First-principles data

CaYB$_{12}$ [P4/mmm]
functional: r2SCAN
nearest neighbours (B–B): 1.63 Å
nearest neighbours (Y–B): 3.01 Å
nearest neighbours (Ca–B): 3.02 Å

CaYNi$_{2}$Al$_{4}$ [Amm2]
functional: r2SCAN
nearest neighbours (Ni–Al): 2.43 Å
nearest neighbours (Ca–Ni): 2.80 Å
nearest neighbours (Y–Ni): 2.82 Å

SmRh3C [Pm-3m]
functional: r2SCAN
nearest neighbours (Rh–C): 2.09 Å
nearest neighbours (Sm–Rh): 2.96 Å

Mn$_{2}$(PO$_{4}$)$_{3}$ [R$\bar{3}$]
functional: r2SCAN+U
nearest neighbours (P–O): 1.52 Å
nearest neighbours (Mn–O): 1.87 Å

Ni$_{5}$Rh$_{4}$Cu [C2/m]
functional: r2SCAN
nearest neighbours (Ni–Rh): 2.52 Å
nearest neighbours (Ni–Ni): 2.53 Å
nearest neighbours (Rh–Cu): 2.57 Å

Y$_{3}$TaB$_{7}$ [Cmcm]
functional: r2SCAN
nearest neighbours (B–B): 1.83 Å
nearest neighbours (Ta–B): 2.36 Å
nearest neighbours (Y–B): 2.67 Å

BaLaCuTeSe$_{2}$ [Pnma]
functional: r2SCAN+rVV10
nearest neighbours (Cu–Se): 2.49 Å
nearest neighbours (Cu–Te): 2.59 Å
nearest neighbours (La–Se): 3.04 Å
nearest neighbours (Ba–Se): 3.33 Å

Y$_{2}$ScRh$_{4}$Ge$_{3}$ [P$\bar{4}$m2]
functional: r2SCAN
nearest neighbours (Rh–Ge): 2.43 Å
nearest neighbours (Sc–Rh): 2.62 Å
nearest neighbours (Y–Ge): 3.11 Å